With OFR2, we obtain for Sr2Mg2PdPtSi4 [C222, No. 21] (+2.25% biaxial strain in the (100) plane) a volume of 20 Å³/atom.
Calculations on PtZn3 [I4/mmm] with GGA-PBEsol yield a density of states within about 0.2 eV of the Fermi level of 0.226 states/eV per atom, a mean Fermi velocity of 9.575 10⁵ m/s, a Drude plasma energy (mean over directions) of 6.642 eV, a Drude plasma energy (in the basal plane) of 7.266 eV, a Drude plasma energy (along c) of 5.172 eV and a resistivity times mean free path, ρλ (mean over directions) of 11.54 10⁻¹⁶ Ω m².
Calculations on Sc4FeRu3In4 [Imm2, No. 44] with BEEF-vdW (remark: doubtful: it includes the strain energy of another functional's geometry) yield an energy of mixing from ScRuIn and ScFeIn in the I4mm structure of 9.397 meV/atom.
With HSE, we obtain for YAgSSe [R-3m] an electron effective mass of 0.32 m_e.
Calculations on epsilon-Au3In (-0.75% biaxial strain in the (001) plane) with GGA-PBEsol yield a computed band gap of 0.0 eV.
Calculations on Zn2CdTe3 [Cmc2_1, No. 36] with r²SCAN+D3(BJ)-ATM yield an electron effective mass of 0.11 m_e.
Calculations on KSeO2F [P2_1/m, No. 11] (+0.8% uniaxial strain along [100]) with r²SCAN yield a volume of 18 Å³/atom.
With GGA-PBEsol, we obtain for MnIn [P6/mmm, No. 191] (+2% uniaxial strain along [11-20], other dimensions held) a lowest optical phonon at the zone centre (negative if imaginary) of 39.70 cm⁻¹.
With HSE, we obtain for MgGa [Pm-3m, No. 221] a computed band gap of 0.0 eV.
With GGA-PBEsol, we obtain for CrW3Sb8 [P422, No. 89] (remark: not the ground state) an energy of mixing from CrSb2 and WSb2 in the I4/mcm structure of -5.382 meV/atom, a Poisson's ratio (Hill average) of 0.305, a longitudinal speed of sound in a polycrystal of 4.216 km/s, a transverse speed of sound in a polycrystal of 2.234 km/s and an elastic Debye temperature of 272.4 K.
With PBEsol+DMFT, we obtain for D019 MoRh3 [P6_3/mmc, No. 194] a largest lasting moment of a d shell in the paramagnet of 0.093 μB, a largest instantaneous moment of a d shell of 1.795 μB and a mass enhancement of the quasiparticles of 1.168.
With r²SCAN, we obtain for MgHgS2 [Cm, No. 8] a lattice constant a of 7.130 Å, a lattice constant b of 3.799 Å, a lattice constant c of 7.159 Å, a density of 5.410 g/cm³, a mean distance to the nearest neighbour of 2.414 Å and a β of the conventional cell of 113.8 °.
Calculations on Ba3La [P-6m2, No. 187] with HSE yield a density of states within about 0.2 eV of the Fermi level of 1.341 states/eV per atom and a mean Fermi velocity of 2.061 10⁵ m/s.
With r²SCAN, we obtain for Pb2HgSnSe4 [P2/m, No. 10] a volume of 27 Å³/atom.
With SevenNet-0 (machine-learned potential), we obtain for Na2BiOF5 [I4mm, No. 107] a formation energy of -2.0 eV/atom.
Calculations on Cs2NaZnF6 [Fm-3m] (at 8 GPa) with HSEsol yield a lowest optical phonon at the zone centre (negative if imaginary) of -383.1 cm⁻¹.
Calculations on In2TeMoO8 [Cmmm, No. 65] with r²SCAN yield a volume of 12 Å³/atom.
Calculations on CsRbSn2Br6 [R32, No. 155] with WC (remark: doubtful: it includes the strain energy of another functional's geometry) yield a formation energy of -1.3 eV/atom.
Calculations on antiperovskite Co4N (+1.5% biaxial strain in the (111) plane) with AM05 yield a volume of 10 Å³/atom.
With LDA, we obtain for TiNiCuAl [P6_3mc, No. 186] a volume of 13 Å³/atom.
Calculations on BaZnAsH [P3m1, No. 156] with r²SCAN yield a formation energy of -0.9 eV/atom.
With optB88-vdW, we obtain for Ga6PNSb4 [C222, No. 21] a density of states within about 0.4 eV of the Fermi level of 0.201 states/eV per atom.
With r²SCAN, we obtain for SrAgP [P-6m2] a formation energy of -0.8 eV/atom.
With PET-OMat-S (machine-learned potential), we obtain for YNiGa [P6_3/mmc, No. 194] a formation energy of -0.6 eV/atom.